DFT results

r²SCAN run on hexagonal Ca1 Cd1 O1 Se1 in P6_3mc finished: effective mass of electrons = 0.23 m_e
SevenNet-0 (machine-learned potential) run on monoclinic Cd2 Pb2 S3 Te1 in Pm, +3% [010] uniaxial strain finished: elastic strain energy = 1.673 meV atom⁻¹, uniaxial stress σ (positive in tension) = 0.591 GPa
r²SCAN run on tetragonal Al2 Mo1 Rh3 in P4/mmm finished: V/N = 13.6 Å^3/atom
r²SCAN run on CaSb2SnO6 in R3 (remark: doubtful; without LO-TO splitting) finished: highest Γ-point phonon frequency = 718 1/cm